Computed values

Q: What does r2SCAN give for AuIn2Pd8 (space group #12)?
A: The elastic constant C44 is 61.1 GPa, the elastic constant C55 is 31.0 GPa, the elastic constant C66 is 65.3 GPa, the elastic constant C15 is -16.7 GPa, the elastic constant C25 is 6.9 GPa and the elastic constant C35 is 14.6 GPa.

Q: What does r2SCAN give for GaPd2Sr2Zn (space group #72)?
A: The volume per atom is 23.9 A^3/atom.

Q: What does r2SCAN+rVV10 give for K5NbP4Sr (space group #9)?
A: The energy spacing of the two uppermost valence bands is 0.00 eV.

Q: What does r2SCAN give for CaNiZn (space group C2/m)?
A: The real permittivity ε′ at 633 nm is -5.3 and the imaginary dielectric function ε_2(633 nm) is 11.

Q: What does r2SCAN give for Ca3Ni6Sn5 (space group #71)?
A: The theoretical energy gap is 0.00 eV.

Q: What does r2SCAN+rVV10 give for K2Rh2Se6U (space group #12)?
A: The effective mass of electrons at an angle of 4° to the crystallographic a axis is 0.95 m0, the b-axis electron effective mass is 1.3 m0 and the m_e* (4° from c*) is 3.9 m0.

Q: What does r2SCAN give for dhcp Gd?
A: The density of states at the Fermi energy is 0.64 per eV per atom.

Q: What does r2SCAN give for As2CaCuY (space group #186)?
A: The volume per atom is 21.9 A^3/atom.

Task: estimate the r2SCAN result for CaIn2Mg (space group #62).
Answer: reflectivity for light of wavelength 450 nm 69 %, reflectivity for light of wavelength 550 nm 70 %, reflectivity for light of wavelength 633 nm 69 % and reflectivity for light of wavelength 650 nm 69 %

Q: What does r2SCAN give for BaPd5Al2 (space group Immm)?
A: The N_5d(E_F) of Ba in states/(eV·Ba atom) is 0.36, the N_4d(E_F) of Pd in states/(eV·Pd atom) is 0.13 and the N_3p(E_F) of Al in states/(eV·Al atom) is 0.32.

Task: estimate the r2SCAN+U+rVV10 shifted to the HSE06 gap result for Cs2KCoCl6 (space group Immm).
Answer: coefficient of direct absorption for 589 nm light 0.00 per μm and maximum theoretical PV efficiency for a 0.5-micrometer-thick absorber (direct absorption only) 14.1 %

Task: estimate the r2SCAN+U result for NiAs2O4 (space group P42/mbc).
Answer: volume per atom 13.8 A^3/atom